First-principles data

reaction C2* → 2 C* on Al-terminated γ-TiAl(110) | harmonic transition-state theory on optB88-vdW//rev-vdW-DF2 (remark: the same calculation in rev-vdW-DF2 missed its lab check on barriers; the saddle has no imaginary mode on a rigid slab; the surface itself rearranges; the barrier may be too low, as DFT didn't follow the whole path) | log10 of the rate constant of the forward reaction in s⁻¹ at 200 °C 3.7 | log10 of the rate constant of the forward reaction in s⁻¹ at 300 °C 5.2 | log10 of the rate constant of the forward reaction in s⁻¹ at 400 °C 6.3 | 300 °C reverse rate constant per site at unit coverages, log10(k/s⁻¹) 2.2
BiLa2O2 (space group #139), r2SCAN structure | LAK + Boltzmann transport with a constant mean free path (remark: the same calculation in r2SCAN missed its lab check; so anisotropic that a polycrystal's value can lie far from the mean; numerically unsure, as it hardly conducts in one direction) | ordinary low-field Hall coefficient RH for B ∥ a at 295 K (negative for electrons) 7.05 ×10⁻¹⁰ m³/C | low-field ordinary Hall coefficient RH at 295 K for B ∥ c -0.007 ×10⁻¹⁰ m³/C | direction-averaged initial slope dρ_H/dB of the ordinary Hall resistivity at 295 K (negative if electron-like) 4.70 ×10⁻¹⁰ m³/C